When the potassium iron arsenide KFe2As2 (I4/mmm) is calculated with LDA, the magnetic moment per atom is 0.35 Bohr magnetons per atom. We ran PBEsol on intermetallic CoNiCu (Imm2) and found that its ΔH_f is 0.09 eV atom⁻¹. We ran vdW-DF-cx on K2NiF4-type calcium orthosilicate (I4/mmm) (under biaxial strain of +1% in the (110) plane) (remark: doubtful) and found that its orientationally averaged effective hole mass (harmonic average) is 1.108 mₑ. We ran LDA on B2NP (P-3m1) and found that its DOS near E_F (about ±0.2 eV) is 0.094 states/eV per atom.